First-principles data

Compound  Space group  Functional  Remark  Au$_{2}$CdSiS$_{3}$Te–Au$_{2}$CdSiSe$_{3}$Te mixing energy (Cm endmembers as reference) [meV atom⁻¹]
CdAu$_{2}$SiSe$_{2}$STe  Cm, No. 8  DFT (LDA)  doubtful: it relaxed to a cell whose proportions differ from the given one's by over 8%  -1.835